First-principles data

formula & symmetry & functional & result \\
\hline
NiTi$_2$O$_2$(PO$_4$)$_2$ & P2$_1$/c, monoclinic & r2SCAN+U & theoretical slope of the minimum direct gap vs. ln(V/V$_0$) 2.67 eV; fractional change in magnetic moment per fractional change in volume -0.01; B 107 GPa \\
Ba5Ru2O9Cl2 & P63/mmc & r2SCAN shifted to the HSE06 gap & photon energy at which the direct absorption coefficient reaches 1 μm⁻¹ 2.90 eV; theoretical onset–gap separation (E$_{onset}$ − E$_{gap}$) 0.08 eV; photon energy at which the direct absorption coefficient reaches 10 μm⁻¹ 3.07 eV; direct contribution to the absorption coefficient at 589 nm 0.00 per μm; ideal solar cell efficiency for a 0.5 μm thick absorber with direct absorption only 4.8 % \\
Sc$_2$ZnAl$_3$ & P6$_3$/mmc, hexagonal & r²SCAN & formation energy -0.49 eV atom⁻¹ \\
SmPt2Si2 & #129 & r²SCAN & unscreened intraband plasma energy 4.98 eV; minimum unscreened plasma energy over polarizations 3.58 eV; lowest plasmon excitation energy 18.36 eV; Q$_{LSP}$ (−ε′/ε″) at 633 nm 0.20; percentage of solar radiation absorbed by an opaque slab 44 %; T$_{lum}$ (film thickness 10 nm) 40 % \\